At the GGA-PBEsol level, Sc4RuFe (I422) (at 4 GPa) shows an average volume per atom of 17.9 A^3/atom.
At the HSE06 level, Sr2NbN3 (C2/c) shows an average volume per atom of 17.6 A^3/atom.